First-principles data

Within PET-OMAD-S (machine-learned potential), L12 Pd3Pt [Pm-3m] is found to have a transverse speed of sound in a polycrystal of 1.867 km/s and an elastic Debye temperature of 257.1 K.
Within GGA-PBEsol, D022 niobium trialuminide [I4/mmm, tetragonal] is found to have a transverse speed of sound in a polycrystal of 4.900 km/s and an elastic Debye temperature of 642.2 K.
Within GGA-PBEsol, GaAlP2 [P3m1] is found to have a transverse speed of sound in a polycrystal of 3.836 km/s and an elastic Debye temperature of 465.6 K.
Within GGA-PBEsol, Na2PtH4 (sodium platinum hydride) [I4/mmm, tetragonal] (+1% biaxial strain in the (001) plane) is found to have a transverse speed of sound in a polycrystal of 1.701 km/s and an elastic Debye temperature of 239.7 K.
Within GGA-PBEsol, Li2ZnCdAs2 (lithium zinc cadmium arsenide) [P-4m2, tetragonal] is found to have a transverse speed of sound in a polycrystal of 2.707 km/s and an elastic Debye temperature of 337.1 K.
AlBAs2 [P-4m2, tetragonal] was studied in GGA-PBEsol, where its transverse speed of sound in a polycrystal equals 3.787 km/s and its elastic Debye temperature equals 476.5 K.
Within PET-OMAD-S (machine-learned potential), CaCdO2 (calcium cadmium oxide) [P4/mmm, tetragonal] is found to have a transverse speed of sound in a polycrystal of 3.311 km/s and an elastic Debye temperature of 464.5 K.
magnesium germanium nitride [R-3m, rhombohedral] (+1.6% uniaxial strain along [0001]) was studied in GGA-PBEsol, where its transverse speed of sound in a polycrystal equals 5.201 km/s and its elastic Debye temperature equals 803.6 K.
Within GGA-PBE, Li2AlZn [F-43m] (1 + 1 superlattice) is found to have a transverse speed of sound in a polycrystal of 3.727 km/s and an elastic Debye temperature of 495.3 K.
Zn2SeS [P-4m2, tetragonal] was studied in PET-OMAD-S (machine-learned potential), where its transverse speed of sound in a polycrystal equals 2.521 km/s and its elastic Debye temperature equals 305.4 K.
Within PET-OMAD-S (machine-learned potential), SrCaZnN2 (strontium calcium zinc nitride) [Cmcm, orthorhombic] is found to have a transverse speed of sound in a polycrystal of 2.958 km/s and an elastic Debye temperature of 380.9 K.
Within GGA-PBEsol, BaSr3N2Br2 [Pm, monoclinic] is found to have a transverse speed of sound in a polycrystal of 2.307 km/s and an elastic Debye temperature of 261.5 K.
Na3LiBr4 [Pm-3m] was studied in GGA-PBEsol, where its transverse speed of sound in a polycrystal equals 1.993 km/s and its elastic Debye temperature equals 226.2 K.
InAlP2 [P3m1] was studied in GGA-PBEsol, where its transverse speed of sound in a polycrystal equals 3.159 km/s and its elastic Debye temperature equals 370.2 K.
Within PET-OMAD-S (machine-learned potential), zinc-blende SiGe is found to have a transverse speed of sound in a polycrystal of 3.432 km/s and an elastic Debye temperature of 409.8 K.
Within LDA, MgTiB4 [Pmmm] is found to have a transverse speed of sound in a polycrystal of 7.353 km/s and an elastic Debye temperature of 1172 K.
Within GGA-PBEsol, argutite (germania) (-1.5% biaxial strain in the (001) plane) is found to have a transverse speed of sound in a polycrystal of 4.675 km/s and an elastic Debye temperature of 739.4 K. When unstrained GeO2 (rutile, P42/mnm) is measured, the transverse speed of sound is 4.9 km/s (298 K). When unstrained GeO2 (tetragonal, P42/mnm) is measured, the Debye temperature is 870 K.
Cu2IBr [P-4m2, tetragonal] was studied in GGA-PBEsol, where its transverse speed of sound in a polycrystal equals 1.595 km/s and its elastic Debye temperature equals 185.4 K.
L12 PdPt3 was studied in GGA-PBEsol, where its transverse speed of sound in a polycrystal equals 1.936 km/s and its elastic Debye temperature equals 264.7 K.
In2AlP2As [I-4m2, tetragonal] was studied in LDA, where its transverse speed of sound in a polycrystal equals 2.779 km/s and its elastic Debye temperature equals 321.2 K.
wurtzite ZnO [P63mc] (+2.25% uniaxial strain along [0001]) was studied in GGA-PBEsol, where its transverse speed of sound in a polycrystal equals 2.679 km/s and its elastic Debye temperature equals 394.1 K. In the lab, unstrained ZnO (P63mc) shows a transverse speed of sound of 2.84 km/s (293 K) and a Debye temperature of 416 K.
disilicon dinitride oxide [Cmc2_1, orthorhombic] was studied in GGA-PBEsol, where its transverse speed of sound in a polycrystal equals 5.784 km/s and its elastic Debye temperature equals 830.7 K.
Mg8SnGe3 (magnesium tin germanide) [Pm-3m, cubic] was studied in PET-OMAD-S (machine-learned potential), where its transverse speed of sound in a polycrystal equals 3.107 km/s and its elastic Debye temperature equals 363.1 K.
Within GGA-PBEsol, aluminum nitride is found to have a transverse speed of sound in a polycrystal of 6.068 km/s and an elastic Debye temperature of 917.3 K. Experimentally, AlN (P63mc) has a transverse speed of sound of 6333 m/s (wurtzite) and a Debye temperature of 903 K (hexagonal, from elastic constants, from single-crystal elastic constants).
Within PET-OMAD-S (machine-learned potential), ZnHg3Te4 (zinc mercury telluride) [P-43m, cubic] is found to have a transverse speed of sound in a polycrystal of 1.358 km/s and an elastic Debye temperature of 142.1 K.
Within GGA-PBEsol, Ga2AlPSb2 [I-4m2, tetragonal] is found to have a transverse speed of sound in a polycrystal of 2.690 km/s and an elastic Debye temperature of 301.3 K.
Within PET-OMat-S (machine-learned potential), NaLi5S3 [Imm2] is found to have a transverse speed of sound in a polycrystal of 3.291 km/s and an elastic Debye temperature of 425.2 K.
Within GGA-PBEsol, Li2CaGeO4 [I-42m] (+1.5% biaxial strain in the (001) plane) is found to have a transverse speed of sound in a polycrystal of 3.679 km/s and an elastic Debye temperature of 549.9 K.
AlHfC2 [P-6m2] was studied in GGA-PBEsol, where its transverse speed of sound in a polycrystal equals 2.938 km/s and its elastic Debye temperature equals 415.9 K.
Within GGA-PBEsol, Zr3InN4 (zirconium indium nitride) [Pm-3m, cubic] is found to have a transverse speed of sound in a polycrystal of 3.878 km/s and an elastic Debye temperature of 560.4 K.
antifluorite magnesium silicide (+1.5% uniaxial strain along [001]) was studied in GGA-PBEsol, where its transverse speed of sound in a polycrystal equals 4.793 km/s and its elastic Debye temperature equals 566.6 K. As measured, unstrained Mg2Si (Fm-3m) has a Debye temperature of 450 K (300 K).
alpha-beryllium sulphate (-1% biaxial strain in the (001) plane) was studied in GGA-PBEsol, where its transverse speed of sound in a polycrystal equals 3.688 km/s and its elastic Debye temperature equals 530.4 K.